DFT results

Calculations on the point defect Fe_Zn in zinc-blende ZnSe with r²SCAN with HSE06 band edges (remark: less sure for a partly filled d or f shell; a charge may not be stable; the host's gap may be too narrow; this method missed its lab check) yield a (-/0) defect level above the top of the valence band of 2.38 eV and a (-/0) defect level below the bottom of the conduction band of 0.04 eV. With HISS, we obtain for the point defect Ir_i in baddeleyite-type HfO2 (net magnetization 0 μB (q = +3), 1 μB (q = +2)) (remark: an unsure charge correction; this method missed its lab check) a (2+/3+) defect level above the top of the valence band of 2.44 eV and a (2+/3+) defect level below the bottom of the conduction band of 4.13 eV.